Calculated properties

Q: What does TASK give for the (010) LiSeAsS surface in Cm (10.6 Å film)?
A: The ionization energy is 5.20 eV.

Task: estimate the HSE06 result for Au at the Zn position (Au_{Zn}) in La2Pt3Zn2 in P21/m (1 in 8).
Answer: density of states N(E) averaged over approximately E_F ± 0.4 eV 0.409 states/eV per atom

Q: What does PET-MAD-S 1.6+D3(BJ) (machine-learned potential) give for chalcopyrite copper gallium selenide?
A: The c44 is 38.62 GPa, the polycrystalline Poisson's ratio ν (Hill average) is 0.318, the aggregate compressional wave velocity V_P is 4.303 km s⁻¹, the isotropic aggregate V_S is 2.224 km s⁻¹ and the θ_D from elastic constants is 266.6 K.
When it is measured, the Debye temperature is 275 K (chalcopyrite).

Q: What does r2SCAN+rVV10 give for a neutral native Ca interstitial (Ca_{i}) in CaMgCu2P2 in P-3m1 (24-atom cell, from the pure elements)?
A: The formation energy is 2.43 eV.

Task: estimate the r2SCAN result for Ni at the Co position (Ni_{Co}) in CoPtPdCu in P4mm (1 in 8).
Answer: density of states N(E) averaged over approximately E_F ± 0.4 eV 0.689 states/eV per atom, spin polarization near the Fermi level -52.63 % and maximum site-projected spin moment 2.292 μ_B

Task: estimate the rev-vdW-DF2 result for a neutral vacancy on the Se sublattice (V_{Se}) in Y4TeSe2 in R-3m (28-atom cell).
Answer: density of states N(E) averaged over approximately E_F ± 0.4 eV 0.704 states/eV per atom

Task: estimate the r2SCAN result for Ru at the Mg position (Ru_{Mg}) (4-fold site) in hexagonal magnesium boron nitride (1 in 18) (remark: doubtful: the run may have ended in a false, metastable or unconverged electronic or spin state).
Answer: substitution energy 5.43 eV

Task: estimate the PBEsol result for Pb at the Ni position (Pb_{Ni}) in 2H-barium nickelate (1 in 6).
Answer: calculated maximum gap around the Fermi energy 1.142 eV and calculated ε(lowest unoccupied) − ε(highest occupied) 1.142 eV

Q: What does AM05 give for N at the O position (N_{O}) (next to 2 Hf and 1 Ti) in hafnium titanate in P-421m (1 in 16)?
A: The M_tot per cell is 1 μ_B and the maximum site-projected spin moment is 0.700 μ_B.

Task: estimate the r2SCAN result for Zr2Ta2MoC5 in Imm2.
Answer: cell length a 3.202 Å, lattice parameter b 4.534 Å, lattice constant c 16.03 Å, crystal density 9.995 g/cc, mean nearest-neighbour distance 2.237 Å and minimum nearest-neighbour distance 2.197 Å

Task: estimate the HSE06 result for P at the S position (P_{S}) in BaAl2S2Se2 in Cccm (1 in 8).
Answer: substitution energy 2.97 eV

Q: What does r2SCAN give for Ga2Al3P4As in Imm2 (remark: doubtful)?
A: The electron band mass is 0.37 m₀.

Task: estimate the r2SCAN+D3(BJ) result for the (010) BaO3 surface in Aea2 (7.1 Å film).
Answer: surface energy 0.49 J m-2

Q: What does r2SCAN give for Au4CdSb3 in Cmmm?
A: The V/N is 22.9 Å³/atom.

Q: What does HSE06 give for the (101) Co8Al surface in I4/mmm (9.4 Å film) (remark: doubtful: it includes the strain energy of another functional's geometry)?
A: The surface energy is 1.98 J m-2.

Q: What does r2SCAN+rVV10 give for Li at the In position (Li_{In}) in indium(III) nitride in F-43m (1 in 27) (remark: doubtful: the moment doesn't fit the electron count, so bands are partly filled on this k-mesh)?
A: The calculated ε(lowest unoccupied) − ε(highest occupied) is 0.000 eV.

Task: estimate the PBEsol result for Ga at the Mn position (Ga_{Mn}) in La3MnAlS7 in P63 (1 in 4) (remark: not the ground state).
Answer: M_tot per cell 14 μ_B and maximum site-projected spin moment 3.967 μ_B

Task: estimate the rVV10 result for Nb2W2O11 in R-3m.
Answer: bulk modulus B 53 GPa

Task: estimate the PBEsol result for the (11-20) AgMnSe2 surface in R3m (3.7 Å film) (remark: not the ground state).
Answer: surface energy 0.30 J m-2

Q: What does PBEsol+D3 give for I at the S position (I_{S}) (site 2 of 3) in Mg2Cd2S3Se in P3m1 (1 in 12) (remark: doubtful: it includes the strain energy of another functional's geometry)?
A: The substitution energy is 2.02 eV.

Q: What does PBEsol give for B substituting for C in U2RhC2 in I4/mmm (1 in 10)?
A: The cell length a is 3.422 Å, the lattice constant c is 12.35 Å, the average nearest-neighbor distance at the 6-coordinate dopant site is 2.392 Å and the volume change per atom is 0.391 %.

Task: estimate the r2SCAN result for Ba2PtPd in P21/m.
Answer: V/N 30.0 Å³/atom

Task: estimate the r2SCAN result for a (110)-oriented film of CrRuIrGa (about 10 Å thick) (remark: not the ground state; doubtful).
Answer: work function Φ 4.64 eV

Task: estimate the r2SCAN result for a neutral vacancy on the P sublattice (V_{P}) in BPSe4 in I-4 (30-atom cell).
Answer: M_tot per cell 0.998 μ_B and maximum site-projected spin moment 0.112 μ_B